Calculated properties

When the (1 1 0) face of NiFeBeSi (No. 216) (5.7 Å thick) is calculated with PBEsol (remark: doubtful), the vacuum work function is 5.09 eV.
When AlBAs2 (No. 115) is calculated with GW (G₀W₀@PBE), the calculated band gap is 1.30 eV.